DFT results

When Ag2PbSeTe2 (Cmc2_1) is calculated with DFT-r2SCAN, the density of states within about 0.4 eV of the Fermi level is 0.497 states/eV per atom.

When CaNiAuSi2 (I-4m2) is calculated with DFT-r2SCAN, the lowest optical phonon at the zone centre (negative if imaginary) is 92.16 cm⁻¹.

We ran PET-OMAD-S (machine-learned potential) on Ca3MgTe4 (Pm-3m) and found that its volume is 29.9 Å³ per atom.

When Sn2AuI7 (P-1) is calculated with SG4, the volume is 36.7 Å³ per atom.

We ran DFT-r2SCAN on CaAuP (P6_3/mmc) and found that its bulk modulus is 77 GPa.

We ran PET-OMat-S+D3(BJ) (machine-learned potential) on SnHf2S2Se4 (C2) and found that its lowest optical phonon at the zone centre (negative if imaginary) is 40.75 cm⁻¹.

When BeB2C2 (Pnnm) is calculated with DFT-PBEsol, the lowest optical phonon at the zone centre (negative if imaginary) is -193.9 cm⁻¹.

We ran WC on Rb3TaSe2Po2 (Fmm2) and found that its volume is 39.6 Å³ per atom.

When ordered Si2.5Ge0.5P4 (Cc) is calculated with DFT-PBEsol, the formation energy is 0.01 eV per atom.

We ran DFT-PBEsol on RbNiPF6 (P3) and found that its elastic constant C44 is 6.29 GPa, its largest spin moment on one atom is 1.546 μB, its Poisson's ratio (Hill average) is 0.333, its longitudinal speed of sound in a polycrystal is 2.035 km/s, its transverse speed of sound in a polycrystal is 1.018 km/s and its elastic Debye temperature is 130.9 K.

When TiZn2 (P-62m) is calculated with DFT-r2SCAN (remark: doubtful: the average over energy may be far from the value at the Fermi level itself, and can even change the other way), the density of states within about 0.2 eV of the Fermi level is 0.486 states/eV per atom.

When ordered Ga0.75Al0.25P0.5Sb0.5 (Cmm2) is calculated with B3LYP, the calculated band gap is 1.18 eV.